Compound & Space group & Theory & ΔE$_{f}$ [eV atom⁻¹] \\
\hline
Ga3Al4 & Immm & r²SCAN & 0.08 \\
Na3Y3IrO8 & R-3m & r²SCAN & -2.57 \\
nickel metavanadate & P4$_{2}$/mnm, no. 136 & r²SCAN+U & -2.01 \\
Sr$_{2}$NiPt$_{3}$Si$_{4}$ & P-4m2, no. 115 & r²SCAN & -0.87 \\
Pd$_{7}$AgTe$_{2}$ & I4/mmm, no. 139 & r²SCAN & -0.19 \\
Ag2Mg2SeO6 & C2/m & r²SCAN & -1.40 \\
Bi2Cu(SeO3)4 & P21/c & r²SCAN & -0.99 \\
Ca$_{3}$LaAs$_{3}$ & P2$_{1}$3, no. 198 & r²SCAN+rVV10 & -1.52 \\